First-principles data

Within rev-vdW-DF2, subsurface interstitial P under the stepped Ru(10-15) surface (1.0 P atoms/nm², most stable site 2.15 to 4.3 Å deep) (remark: metastable, as a structure with a displaced host atom lies over 1 eV lower) is found to have a smallest of the three phosphorus vibration frequencies in the rigid-lattice approximation of 449 cm^-1, a frequency ν of the second stiffest of the three localized P modes with the host held fixed of 506 cm^-1 and a vibrational wavenumber of P in the frozen host (highest of its three modes) of 514 cm^-1.
Within r²SCAN molecular dynamics, the Al recoil in AlAs (F-43m, No. 216) (10.9 eV PKA bonded to 4 As, 144-atom supercell, 0 K, recoil along [-1 1 0.2], 43° from the direction to a bonded neighbor, impact parameter 0.6 Å relative to the Al atom 4.0 Å ahead, single trajectory) is found to have a number of surviving Al vacancies of 1, a number of surviving As vacancies of 0.00, a residual misplaced atom count (interstitial, shifted or anti-site) of 1, a number of same-species replacements of 0.00 and a distance between the initial and final positions of the primary knock-on atom (PKA) of 4.8 angstrom.